the reaction CHCCHCCHO* + O* → CHCCHCCO* + OH* on Rh(100) was studied in optB88-vdW//rev-vdW-DF2 (remark: the same calculation in rev-vdW-DF2 missed its lab check), where its activation barrier from the separately adsorbed reactants equals 1.32 eV.

Within r2SCAN+rVV10//rev-vdW-DF2, the step in which surface-bound cyclopentadienyl reacts with one O adatom to leave the CCHCHCHCH ring and OH bound to Ir(100) (remark: the same calculation in rev-vdW-DF2 missed its lab check) is found to have an activation barrier from the separately adsorbed reactants of 1.09 eV.